DFT results

At the DD-RSH-CAM level, Hf substituting for Y (HfY) in YAG (yttrium aluminum garnet) in Ia-3d, #230 (remark: a lower state may be missing; the carriers may be the host's own; a charge may not be stable; a further charge may be stable; this method missed its lab check) shows a minimum stable charge state of -1 e.